First-principles data

compound, symmetry, theory, formation energy [eV atom⁻¹]
Co3Ag, Imm2, GGA-PBEsol, 0.31